DFT results

Calculations on a Zn atom (in CH2Zn; bonded to C, and to O of the surface) of the adsorbed product of the step O-ZnMe* + H → O-Zn(CH2)* + H2 (earlier: ZnMe2 binds at O-H and loses Me as CH4) on hydroxylated α-cristobalite SiO<sub>2</sub>(101) (single silanols, 4.9 OH/nm²) (surface concentration Γ = 0.61 nm⁻²) with r²SCAN ΔSCF on r²SCAN+rVV10 geometries (remark: its lab check passed, but had no case like this; its calibration, in a metal, may not carry over; the product may have lower forms) yield a Zn 2p3/2 BE (vs. E<sub>vac</sub> of the adsorbate-free surface, one-point calibration to experiment) of 1028.50 eV.
With harmonic transition-state theory on r²SCAN+rVV10//rev-vdW-DF2, we obtain for the reaction Al(CH3CH(CH2)CH3)3Cl* → Al(CH3CH(CH2)CH3)3* + Cl* on Al/Cu-terminated θ-CuAl2(101) (remark: the same calculation in rev-vdW-DF2 missed its lab check on barriers) a log10(k<sub>1</sub>/s⁻¹), forward step, T = 200 °C of 4.8, a log10(k<sub>1</sub>/s⁻¹), forward step, T = 300 °C of 6.2, a log10(k<sub>1</sub>/s⁻¹), forward step, T = 400 °C of 7.2 and a log₁₀(k_−1/s⁻¹), reverse step, per site with θ = 1 for each reacting adsorbate, T = 300 °C of 3.4.
Calculations on a freestanding polar orthorhombic (Pmn2_1) HfO<sub>2</sub> (010) slab with 6 cation layers (reference cell for hkl: 3.4 × 5.1 × 3.8 Å, adsorbate loading per face: 2 H<sub>2</sub>O per 26 Å²) with r²SCAN+rVV10 (remark: not checked against measurements) yield a percent change in the distance between cation planes 1 and 2 with respect to the bulk (counting inward from each surface and averaging the two) of 1.4 %, a percent change in the distance between cation planes 2 and 3 with respect to the bulk (counting inward from each surface and averaging the two) of 0.0 % and a percent change in the distance between cation planes 3 and 4 with respect to the bulk (counting inward from each surface and averaging the two) of 0.1 %.
With non-spin-polarized r²SCAN+rVV10//rev-vdW-DF2, we obtain for the elementary step CH<sub>2</sub>CHCH* → C<sub>2</sub>H<sub>2</sub>* + CH<sub>2</sub>* on the (110) surface of CoSi<sub>2</sub> (remark: the same calculation in rev-vdW-DF2 missed its lab check; these minima needn't be the lowest) an E<sub>TS</sub> − E<sub>min</sub>, with min the local minimum just before the transition state of 0.668 eV and an E<sub>a</sub>,rev from the local minimum directly following the TS of 0.368 eV.